Calculated properties

Compound; System; Functional; Remark; Band composition (share of the assigned motion) [%]
clean Mo(110); "band of the skeletal bend at N bonded to two C and two Mo (mixed with the rock of CH3 bonded to N; symmetric Mo-N stretch of N bonded to two C and two Mo; one mode per cell) at the reacting site before the step NMe2* + H* → HNMe2 (earlier: HNMe2 dissociates at a bond to H), cell area 1.1 nm²"; r2SCAN+rVV10; -; 48
HfO2(-111) (monoclinic, hydroxylated, terminal OH 2.3/nm², bridging OH 2.3/nm²); "band of the torsion of OH bonded to Hf (mixed with the motion of the slab's own bonds; one mode per cell) at the reacting site before the step O-H* + MoOCl4 → O-MoOCl3* + HCl, cell area 1.3 nm²"; r2SCAN+rVV10; "other bonds also changed, which the equation doesn't show; less sure, as it couples to atoms that were held"; 63